First-principles data

Al2SSe2 in I41md, #109, P = 2 GPa by HSE06 → effective mass of electrons 0.38 m₀
C32H30O8S2 in P-1, #2, P = 1.5 GPa by rVV10 (remark: doubtful) → effective mass of electrons 3.66 m₀
CrCdInBr6 in P312, #149 by PBEsol → effective mass of electrons 0.93 m₀
Ga6AlPSb6 in Imm2 by PBEsol (remark: doubtful: the gap is so narrow that the bands may be inverted) → effective mass of electrons 0.03 m₀
SnSe in I4/m, -0.8% biaxial strain in the (001) plane by PBEsol → effective mass of electrons 0.41 m₀
AgC6F5 in Cmcm by rev-vdW-DF2 → effective mass of electrons 1.44 m₀
C2H3N in P21/c, #14, P = 1.5 GPa by HSE06+D3(BJ) → effective mass of electrons 1.73 m₀
Rb2LiAuH6 in I4/mmm, -0.5% uniaxial strain along [100] by TASK (remark: doubtful) → effective mass of electrons 1.33 m₀
InAg2NaCl6 in R3, #146 by LDA → effective mass of electrons 0.37 m₀
ZrHfBa2F12 in C222, #21, (100) plane strained biaxially by +1.5% by r2SCAN (remark: doubtful) → effective mass of electrons 8.32 m₀
TaLaO4 in Cmc21, #36 by PBEsol → effective mass of electrons 1.47 m₀
B3 BeTe by HLE17 → effective mass of electrons 0.40 m₀